Computed values

At the Boltzmann equation in r²SCAN+rVV10 level, PbIn2Te (space group I-42d, No. 122) shows a coherence fraction κC/(κP + κC) at 300 K from r2SCAN BTE calculations of 6.59 % and a mean relative spectral width of the phonon modes at 300 K from Boltzmann transport theory at the r²SCAN level of 3.25 %.
According to Boltzmann equation in r²SCAN+rVV10, SnInAgS4 (space group Imma, No. 74) has a coherence fraction κC/(κP + κC) at 300 K from r2SCAN BTE calculations of 8.63 %, a lattice thermal conductivity anisotropy ratio κ_max/κ_min at 300 K (BTE, r2SCAN) of 1.26, a worst-direction phonon thermal conductivity kph at 300 K (Boltzmann transport, r2SCAN) of 2.05 W/m-K, a mean relative spectral width of the phonon modes at 300 K from Boltzmann transport theory at the r²SCAN level of 2.85 %, a mean κ_lat at T = 300 K obtained by solving the phonon Boltzmann equation with r2SCAN force constants of 2.37 W/m-K and an average κ_lat (r2SCAN+vdW, 300 K, grain size 20 nm) of 1.05 W/m-K.
At the Boltzmann equation in r²SCAN+rVV10 level, Au3La3Sb4 (space group I-43d, No. 220) shows a coherence fraction κC/(κP + κC) at 300 K from r2SCAN BTE calculations of 8.80 %, a lattice thermal conductivity anisotropy ratio κ_max/κ_min at 300 K (BTE, r2SCAN) of 1.00, a worst-direction phonon thermal conductivity kph at 300 K (Boltzmann transport, r2SCAN) of 1.60 W/m-K, a mean relative spectral width of the phonon modes at 300 K from Boltzmann transport theory at the r²SCAN level of 1.46 % and a mean κ_lat at T = 300 K obtained by solving the phonon Boltzmann equation with r2SCAN force constants of 1.60 W/m-K.
According to Boltzmann equation in r²SCAN+rVV10, Er2SiBr2 (space group P-3m1, No. 164) has a coherence fraction κC/(κP + κC) at 300 K from r2SCAN BTE calculations of 0.62 % and a mean relative spectral width of the phonon modes at 300 K from Boltzmann transport theory at the r²SCAN level of 0.66 %.
According to Boltzmann equation in r²SCAN, CaAl2O4 (space group P21/m) has a coherence fraction κC/(κP + κC) at 300 K from r2SCAN BTE calculations of 3.25 %, a lattice thermal conductivity anisotropy ratio κ_max/κ_min at 300 K (BTE, r2SCAN) of 1.78, a lowest directional κL at 300 K (r2SCAN) of 12.15 W/m-K, a mean relative spectral width of the phonon modes at 300 K from Boltzmann transport theory at the r²SCAN level of 1.06 % and a mean κ_lat at T = 300 K obtained by solving the phonon Boltzmann equation with r2SCAN force constants of 16.68 W/m-K.
According to Boltzmann equation in r²SCAN+rVV10, germanium(IV) sulfate (space group C2/c, No. 15) has a coherence fraction κC/(κP + κC) at 300 K from r2SCAN BTE calculations of 7.74 %, a lattice thermal conductivity anisotropy ratio κ_max/κ_min at 300 K (BTE, r2SCAN) of 9.27, a worst-direction phonon thermal conductivity kph at 300 K (Boltzmann transport, r2SCAN) of 0.72 W/m-K, a mean relative spectral width of the phonon modes at 300 K from Boltzmann transport theory at the r²SCAN level of 2.72 % and a r²SCAN+rVV10 κl,avg at T = 300 K of 2.82 W/m-K.
At the Boltzmann equation in r²SCAN level, niobium monophosphide (space group I41md, No. 109) shows a coherence fraction κC/(κP + κC) at 300 K from r2SCAN BTE calculations of 0.22 % and a mean relative spectral width of the phonon modes at 300 K from Boltzmann transport theory at the r²SCAN level of 0.23 %.
At the Boltzmann equation in r²SCAN level, chalcopyrite MgSiAs2 (space group I-42d) shows a coherence fraction κC/(κP + κC) at 300 K from r2SCAN BTE calculations of 0.61 %, a lattice thermal conductivity anisotropy ratio κ_max/κ_min at 300 K (BTE, r2SCAN) of 1.02, a lowest directional κL at 300 K (r2SCAN) of 20.9 W/m-K, a mean relative spectral width of the phonon modes at 300 K from Boltzmann transport theory at the r²SCAN level of 0.53 % and a mean κ_lat at T = 300 K obtained by solving the phonon Boltzmann equation with r2SCAN force constants of 21.06 W/m-K.
According to Boltzmann equation in r²SCAN, ScBiS3 (space group R3c, No. 161) has a coherence fraction κC/(κP + κC) at 300 K from r2SCAN BTE calculations of 16.29 %, a lattice thermal conductivity anisotropy ratio κ_max/κ_min at 300 K (BTE, r2SCAN) of 1.23, a worst-direction phonon thermal conductivity kph at 300 K (Boltzmann transport, r2SCAN) of 2.09 W/m-K, a mean relative spectral width of the phonon modes at 300 K from Boltzmann transport theory at the r²SCAN level of 3.78 % and an isotropic average of the lattice thermal conductivity at 300 K at the r2SCAN level of 2.25 W/m-K.
According to Boltzmann equation in r²SCAN, ZnLi2SiTe4 (space group I-42m, No. 121) has a coherence fraction κC/(κP + κC) at 300 K from r2SCAN BTE calculations of 1.21 %, a lattice thermal conductivity anisotropy ratio κ_max/κ_min at 300 K (BTE, r2SCAN) of 2.12, a worst-direction phonon thermal conductivity kph at 300 K (Boltzmann transport, r2SCAN) of 3.28 W/m-K, a mean relative spectral width of the phonon modes at 300 K from Boltzmann transport theory at the r²SCAN level of 1.08 % and a mean κ_lat at T = 300 K obtained by solving the phonon Boltzmann equation with r2SCAN force constants of 5.73 W/m-K.
According to Boltzmann equation in r²SCAN, CuLiO (space group I4/mmm, No. 139) has a coherence fraction κC/(κP + κC) at 300 K from r2SCAN BTE calculations of 3.79 %, a lattice thermal conductivity anisotropy ratio κ_max/κ_min at 300 K (BTE, r2SCAN) of 1.28, a worst-direction phonon thermal conductivity kph at 300 K (Boltzmann transport, r2SCAN) of 6.59 W/m-K, a mean relative spectral width of the phonon modes at 300 K from Boltzmann transport theory at the r²SCAN level of 2.28 % and an isotropic average of the lattice thermal conductivity at 300 K at the r2SCAN level of 7.83 W/m-K.
At the Boltzmann equation in r²SCAN level, Sr3(BO3)P (space group P63/mmc) shows a coherence fraction κC/(κP + κC) at 300 K from r2SCAN BTE calculations of 5.88 %, a lattice thermal conductivity anisotropy ratio κ_max/κ_min at 300 K (BTE, r2SCAN) of 1.04, a worst-direction phonon thermal conductivity kph at 300 K (Boltzmann transport, r2SCAN) of 2.93 W/m-K, a mean relative spectral width of the phonon modes at 300 K from Boltzmann transport theory at the r²SCAN level of 2.29 % and an isotropic average of the lattice thermal conductivity at 300 K at the r2SCAN level of 3.01 W/m-K.
According to Boltzmann equation in r²SCAN+rVV10, iron diindium tetrasulfide (space group P-3m1, No. 164) has a coherence fraction κC/(κP + κC) at 300 K from r2SCAN BTE calculations of 2.82 % and a r2SCAN+vdW average phonon linewidth-to-frequency ratio at 300 K of 2.9 %.
At the Boltzmann equation in r²SCAN level, GaInAg2Te4 (space group I-4, No. 82) shows a coherence fraction κC/(κP + κC) at 300 K from r2SCAN BTE calculations of 4.49 %, a lattice thermal conductivity anisotropy ratio κ_max/κ_min at 300 K (BTE, r2SCAN) of 1.03, a worst-direction phonon thermal conductivity kph at 300 K (Boltzmann transport, r2SCAN) of 1.67 W/m-K, a mean relative spectral width of the phonon modes at 300 K from Boltzmann transport theory at the r²SCAN level of 3.99 % and an isotropic average of the lattice thermal conductivity at 300 K at the r2SCAN level of 1.7 W/m-K.
According to Boltzmann equation in r²SCAN, CaBi2O6 (space group P-31m) has a coherence fraction κC/(κP + κC) at 300 K from r2SCAN BTE calculations of 3.03 %, a lattice thermal conductivity anisotropy ratio κ_max/κ_min at 300 K (BTE, r2SCAN) of 2.20, a worst-direction phonon thermal conductivity kph at 300 K (Boltzmann transport, r2SCAN) of 3.74 W/m-K, a mean relative spectral width of the phonon modes at 300 K from Boltzmann transport theory at the r²SCAN level of 1.51 % and an isotropic average of the lattice thermal conductivity at 300 K at the r2SCAN level of 6.74 W/m-K.
According to Boltzmann equation in r²SCAN, Cd4GeS6 (space group Cc) has a coherence fraction κC/(κP + κC) at 300 K from r2SCAN BTE calculations of 11.17 %, a lattice thermal conductivity anisotropy ratio κ_max/κ_min at 300 K (BTE, r2SCAN) of 1.34, a worst-direction phonon thermal conductivity kph at 300 K (Boltzmann transport, r2SCAN) of 1.05 W/m-K, a mean relative spectral width of the phonon modes at 300 K from Boltzmann transport theory at the r²SCAN level of 2.54 % and a mean κ_lat at T = 300 K obtained by solving the phonon Boltzmann equation with r2SCAN force constants of 1.25 W/m-K.
At the Boltzmann equation in r²SCAN level, Cd2Ge2AsP3 (space group C2, No. 5) shows a coherence fraction κC/(κP + κC) at 300 K from r2SCAN BTE calculations of 0.51 %, a lattice thermal conductivity anisotropy ratio κ_max/κ_min at 300 K (BTE, r2SCAN) of 1.14, a worst-direction phonon thermal conductivity kph at 300 K (Boltzmann transport, r2SCAN) of 9.90 W/m-K, a mean relative spectral width of the phonon modes at 300 K from Boltzmann transport theory at the r²SCAN level of 0.84 % and a mean κ_lat at T = 300 K obtained by solving the phonon Boltzmann equation with r2SCAN force constants of 10.53 W/m-K.
At the Boltzmann equation in r²SCAN level, rock-salt magnesium selenide (space group Fm-3m, No. 225) shows a coherence fraction κC/(κP + κC) at 300 K from r2SCAN BTE calculations of 1.02 %, a lattice thermal conductivity anisotropy ratio κ_max/κ_min at 300 K (BTE, r2SCAN) of 1.00, a worst-direction phonon thermal conductivity kph at 300 K (Boltzmann transport, r2SCAN) of 10.65 W/m-K, a mean phonon Γ/ω (r2SCAN, 300 K) of 3.2 % and a mean κ_lat at T = 300 K obtained by solving the phonon Boltzmann equation with r2SCAN force constants of 10.65 W/m-K.
According to Boltzmann equation in r²SCAN, MoLaN3 (space group C2/c, No. 15) has a coherence fraction κC/(κP + κC) at 300 K from r2SCAN BTE calculations of 8.82 %, a r2SCAN anisotropy ratio (max/min) of the lattice thermal conductivity κL at 300 K of 1.77, a lowest directional κL at 300 K (r2SCAN) of 2.76 W/m-K, a mean phonon Γ/ω (r2SCAN, 300 K) of 2.1 % and a mean κ_lat at T = 300 K obtained by solving the phonon Boltzmann equation with r2SCAN force constants of 3.58 W/m-K.
At the Boltzmann equation in r²SCAN level, PrSmTe3 (space group Pnma) shows a coherence fraction κC/(κP + κC) at 300 K from r2SCAN BTE calculations of 10.27 %, a lattice thermal conductivity anisotropy ratio κ_max/κ_min at 300 K (BTE, r2SCAN) of 1.66, a worst-direction phonon thermal conductivity kph at 300 K (Boltzmann transport, r2SCAN) of 1.37 W/m-K, a mean phonon Γ/ω (r2SCAN, 300 K) of 1.2 % and a mean κ_lat at T = 300 K obtained by solving the phonon Boltzmann equation with r2SCAN force constants of 1.76 W/m-K.
According to Boltzmann equation in r²SCAN, calcium monophosphide (space group P-62m, No. 189) has a coherence fraction κC/(κP + κC) at 300 K from r2SCAN BTE calculations of 4.00 %, a lattice thermal conductivity anisotropy ratio κ_max/κ_min at 300 K (BTE, r2SCAN) of 1.07, a worst-direction phonon thermal conductivity kph at 300 K (Boltzmann transport, r2SCAN) of 8.36 W/m-K, a mean relative spectral width of the phonon modes at 300 K from Boltzmann transport theory at the r²SCAN level of 1.10 %, a mean κ_lat at T = 300 K obtained by solving the phonon Boltzmann equation with r2SCAN force constants of 8.56 W/m-K and a direction-averaged κL (r2SCAN, 300 K, 50 nm grains) of 5.1 W/m-K.
According to Boltzmann equation in r²SCAN, AlY2Te (space group Cmcm, No. 63) has a coherence fraction κC/(κP + κC) at 300 K from r2SCAN BTE calculations of 1.72 % and a mean relative spectral width of the phonon modes at 300 K from Boltzmann transport theory at the r²SCAN level of 0.90 %.
According to Boltzmann equation in r²SCAN, α-strontium metagermanate has a coherence fraction κC/(κP + κC) at 300 K from r2SCAN BTE calculations of 18.00 %, a lattice thermal conductivity anisotropy ratio κ_max/κ_min at 300 K (BTE, r2SCAN) of 1.47, a worst-direction phonon thermal conductivity kph at 300 K (Boltzmann transport, r2SCAN) of 1.90 W/m-K, a mean relative spectral width of the phonon modes at 300 K from Boltzmann transport theory at the r²SCAN level of 3.90 % and a mean κ_lat at T = 300 K obtained by solving the phonon Boltzmann equation with r2SCAN force constants of 2.21 W/m-K.
According to Boltzmann equation in r²SCAN+rVV10, rock-salt barium monotelluride has a coherence fraction κC/(κP + κC) at 300 K from r2SCAN BTE calculations of 0.48 %, a lattice thermal conductivity anisotropy ratio κ_max/κ_min at 300 K (BTE, r2SCAN) of 1.00, a worst-direction phonon thermal conductivity kph at 300 K (Boltzmann transport, r2SCAN) of 9.78 W/m-K, a mean relative spectral width of the phonon modes at 300 K from Boltzmann transport theory at the r²SCAN level of 0.86 % and a r²SCAN+rVV10 κl,avg at T = 300 K of 9.78 W/m-K.
As measured, CdSe (P63mc) has a thermal conductivity of 0.09 W/(cm K) (hexagonal). At the Boltzmann equation in r²SCAN+rVV10 level, wurtzite cadmium(II) selenide shows a coherence fraction κC/(κP + κC) at 300 K from r2SCAN BTE calculations of 1.17 %, a lattice thermal conductivity anisotropy ratio κ_max/κ_min at 300 K (BTE, r2SCAN) of 1.12, a worst-direction phonon thermal conductivity kph at 300 K (Boltzmann transport, r2SCAN) of 5.11 W/m-K, a mean relative spectral width of the phonon modes at 300 K from Boltzmann transport theory at the r²SCAN level of 2.71 % and a mean κ_lat at T = 300 K obtained by solving the phonon Boltzmann equation with r2SCAN force constants of 5.32 W/m-K.
According to Boltzmann equation in r²SCAN+rVV10, 1T-PtSe2 (space group P-3m1) (remark: relaxed again to a c axis 11% longer than its try's) has a coherence fraction κC/(κP + κC) at 300 K from r2SCAN BTE calculations of 0.27 % and a mean relative spectral width of the phonon modes at 300 K from Boltzmann transport theory at the r²SCAN level of 0.31 %.
At the Boltzmann equation in r²SCAN+rVV10 level, Mg4Te3Se (space group P-4m2, No. 115) shows a coherence fraction κC/(κP + κC) at 300 K from r2SCAN BTE calculations of 1.00 %, a lattice thermal conductivity anisotropy ratio κ_max/κ_min at 300 K (BTE, r2SCAN) of 1.23, a worst-direction phonon thermal conductivity kph at 300 K (Boltzmann transport, r2SCAN) of 8.67 W/m-K, a mean relative spectral width of the phonon modes at 300 K from Boltzmann transport theory at the r²SCAN level of 0.80 % and a r²SCAN+rVV10 κl,avg at T = 300 K of 10.02 W/m-K.
When AgGaTe2 (I-42d) is measured, the thermal conductivity is 1 W/(m K) (chalcopyrite, 300 K). According to Boltzmann equation in r²SCAN+rVV10, silver gallium ditelluride (space group I-42d, No. 122) has a coherence fraction κC/(κP + κC) at 300 K from r2SCAN BTE calculations of 6.00 %, a lattice thermal conductivity anisotropy ratio κ_max/κ_min at 300 K (BTE, r2SCAN) of 1.04, a worst-direction phonon thermal conductivity kph at 300 K (Boltzmann transport, r2SCAN) of 1.53 W/m-K, a mean relative spectral width of the phonon modes at 300 K from Boltzmann transport theory at the r²SCAN level of 3.30 % and a r²SCAN+rVV10 κl,avg at T = 300 K of 1.6 W/m-K.
At the Boltzmann equation in r²SCAN level, AlKSb4 (space group Pnma, No. 62) shows a coherence fraction κC/(κP + κC) at 300 K from r2SCAN BTE calculations of 5.52 %, a r2SCAN anisotropy ratio (max/min) of the lattice thermal conductivity κL at 300 K of 4.43, a lowest directional κL at 300 K (r2SCAN) of 0.66 W/m-K, a mean phonon Γ/ω (r2SCAN, 300 K) of 1.6 % and a mean κ_lat at T = 300 K obtained by solving the phonon Boltzmann equation with r2SCAN force constants of 1.42 W/m-K.
At the Boltzmann equation in r²SCAN level, TiBa4O6 (space group R-3c, No. 167) shows a coherence fraction κC/(κP + κC) at 300 K from r2SCAN BTE calculations of 20.65 %, a lattice thermal conductivity anisotropy ratio κ_max/κ_min at 300 K (BTE, r2SCAN) of 1.24, a worst-direction phonon thermal conductivity kph at 300 K (Boltzmann transport, r2SCAN) of 1.92 W/m-K, a mean relative spectral width of the phonon modes at 300 K from Boltzmann transport theory at the r²SCAN level of 5.39 % and a mean κ_lat at T = 300 K obtained by solving the phonon Boltzmann equation with r2SCAN force constants of 2.07 W/m-K.
At the Boltzmann equation in r²SCAN+rVV10 level, Zn2GeTe4 (space group I-42m, No. 121) shows a coherence fraction κC/(κP + κC) at 300 K from r2SCAN BTE calculations of 1.00 %, a lattice thermal conductivity anisotropy ratio κ_max/κ_min at 300 K (BTE, r2SCAN) of 1.42, a worst-direction phonon thermal conductivity kph at 300 K (Boltzmann transport, r2SCAN) of 3.94 W/m-K, a mean relative spectral width of the phonon modes at 300 K from Boltzmann transport theory at the r²SCAN level of 1.10 % and a mean κ_lat at T = 300 K obtained by solving the phonon Boltzmann equation with r2SCAN force constants of 4.49 W/m-K.
At the Boltzmann equation in r²SCAN level, ScSmSe3 (space group Cmcm, No. 63) shows a coherence fraction κC/(κP + κC) at 300 K from r2SCAN BTE calculations of 6.66 %, a lattice thermal conductivity anisotropy ratio κ_max/κ_min at 300 K (BTE, r2SCAN) of 2.08, a worst-direction phonon thermal conductivity kph at 300 K (Boltzmann transport, r2SCAN) of 1.71 W/m-K, a mean relative spectral width of the phonon modes at 300 K from Boltzmann transport theory at the r²SCAN level of 1.78 %, a mean κ_lat at T = 300 K obtained by solving the phonon Boltzmann equation with r2SCAN force constants of 2.47 W/m-K and a direction-averaged κL (r2SCAN, 300 K, 50 nm grains) of 1.7 W/m-K.